DFT results

crystal	system	method	remark	C-Si separation at the saddle point (bond formed in the reaction) [Å]	B-F separation at the saddle point (bond formed in the reaction) [Å]	r(B-C) at the TS, bond broken [Å]	r(F-Si) at the TS, bond broken [Å]	lower bound on the barrier's imaginary frequency along the reaction coordinate at the transition state [cm-1]
amorphous SiO2 with 4.1 F per nm²	ligand transfer F* + B(CH3)3 → CH3* + BF(CH3)2, which hands CH3 to a top Si atom (originally bonded to 3 O and 1 F), 1.45 nm² cell	r2SCAN+rVV10	one patch of a glass that a learned potential made; the surface is metastable, as it has a lower form	2.27	1.71	1.68	1.72	195